Crystal; Symmetry; System; Functional; Remark; Result
LiHf2Ti; No. 123; -; r²SCAN; doubtful; unit-cell parameter c 8.396 angstrom
SnGeSe4; No. 5; -2% uniaxial deformation along [100]; HSE; -; "unit-cell parameter c 10.03 angstrom; density 4.575 g/cm3; ⟨dNN⟩ 2.393 angstrom; shortest center-to-vertex distance in the Ge coordination polyhedron 2.362 angstrom; largest Ge–ligand distance in the first coordination shell 2.363 angstrom; average strain perpendicular to the loading direction 0.468 %"